Crystal  Space group  Method  Result
Sr$_2$InTaO$_6$  #14  r2SCAN  single-crystal elastic constant C44 88.4 GPa; single-crystal elastic constant C55 82.6 GPa; single-crystal elastic constant C66 78.5 GPa; single-crystal elastic constant C15 -1.1 GPa; single-crystal elastic constant C25 2.8 GPa; single-crystal elastic constant C35 -3.4 GPa
FeTaO$_4$  #30  r2SCAN+U  single-crystal elastic constant C11 335 GPa; single-crystal elastic constant C12 158 GPa; single-crystal elastic constant C13 121 GPa; single-crystal elastic constant C22 318 GPa; single-crystal elastic constant C23 174 GPa; single-crystal elastic constant C33 309 GPa
NiRhO2  R-3m  r2SCAN+U  single-crystal elastic constant C11 229 GPa; single-crystal elastic constant C12 82.8 GPa; single-crystal elastic constant C13 128 GPa; single-crystal elastic constant C33 600 GPa; single-crystal elastic constant C44 68.3 GPa; single-crystal elastic constant C14 -7.3 GPa
ZnVO3  P-1  r2SCAN+U  single-crystal elastic constant C24 28.4 GPa; single-crystal elastic constant C25 -36.9 GPa; single-crystal elastic constant C26 6.3 GPa; single-crystal elastic constant C34 26.8 GPa; single-crystal elastic constant C35 -52.7 GPa; single-crystal elastic constant C36 -2.2 GPa
YMnW$_2$O$_8$  #1  r2SCAN+U  single-crystal elastic constant C45 1.2 GPa; single-crystal elastic constant C46 -13.7 GPa; single-crystal elastic constant C56 -16.1 GPa
Ba4Bi2O9  P-1  r2SCAN  single-crystal elastic constant C24 -18.5 GPa; single-crystal elastic constant C25 -6.6 GPa; single-crystal elastic constant C26 -6.7 GPa; single-crystal elastic constant C34 -15.2 GPa; single-crystal elastic constant C35 -12.7 GPa; single-crystal elastic constant C36 -0.2 GPa
Hg$_3$Te$_2$S  #44  r2SCAN+rVV10  single-crystal elastic constant C44 20.1 GPa; single-crystal elastic constant C55 18.0 GPa; single-crystal elastic constant C66 7.4 GPa
Ti$_2$NbPt$_3$  #74  r2SCAN  single-crystal elastic constant C44 126 GPa; single-crystal elastic constant C55 155 GPa; single-crystal elastic constant C66 126 GPa
CaCoSn$_2$  #63  r2SCAN  single-crystal elastic constant C44 40.9 GPa; single-crystal elastic constant C55 68.1 GPa; single-crystal elastic constant C66 41.7 GPa
Na2CaP2O7  P-1  r2SCAN  single-crystal elastic constant C24 12.0 GPa; single-crystal elastic constant C25 -0.1 GPa; single-crystal elastic constant C26 8.5 GPa; single-crystal elastic constant C34 -5.2 GPa; single-crystal elastic constant C35 -2.7 GPa; single-crystal elastic constant C36 2.1 GPa
Ag$_4$Al$_7$  #1  r2SCAN  single-crystal elastic constant C44 41.1 GPa; single-crystal elastic constant C55 31.0 GPa; single-crystal elastic constant C66 34.6 GPa; single-crystal elastic constant C14 3.9 GPa; single-crystal elastic constant C15 9.9 GPa; single-crystal elastic constant C16 -9.0 GPa
BaCuCrS3  P21/m  r2SCAN  single-crystal elastic constant C46 -1.0 GPa
Ca$_3$LaB$_{24}$  #65  r2SCAN  single-crystal elastic constant C44 223 GPa; single-crystal elastic constant C55 58.7 GPa; single-crystal elastic constant C66 59.7 GPa
C$_8$H$_{16}$Ba$_2$O$_{14}$  #2  r2SCAN+rVV10  single-crystal elastic constant C44 18.0 GPa; single-crystal elastic constant C55 13.4 GPa; single-crystal elastic constant C66 11.2 GPa; single-crystal elastic constant C14 3.7 GPa; single-crystal elastic constant C15 2.3 GPa; single-crystal elastic constant C16 6.4 GPa
Sc$_5$TiNi$_6$  #71  r2SCAN  single-crystal elastic constant C11 188 GPa; single-crystal elastic constant C12 88.3 GPa; single-crystal elastic constant C13 93.9 GPa; single-crystal elastic constant C22 185 GPa; single-crystal elastic constant C23 93.5 GPa; single-crystal elastic constant C33 160 GPa
Ba$_2$RhPtBi$_4$  #38  r2SCAN+rVV10  single-crystal elastic constant C11 95.3 GPa; single-crystal elastic constant C12 43.7 GPa; single-crystal elastic constant C13 54.2 GPa; single-crystal elastic constant C22 76.1 GPa; single-crystal elastic constant C23 38.1 GPa; single-crystal elastic constant C33 96.7 GPa